Compound  Symmetry  Case  Theory  Result
NbPdTe2  P21/c  two-dimensional (2D) nanosheet, 2 layers  rVV10  density of states within about 0.2 eV of the Fermi level 0.526 states/eV per atom
FeCo5Ni12  Cmmm  (010) surface, 10.5 Å film  HSE06 hybrid DFT  density of states within about 0.2 eV of the Fermi level 0.216 states/eV per atom; spin polarisation near the Fermi level 19.90 %; largest spin moment on one atom 3.333 μB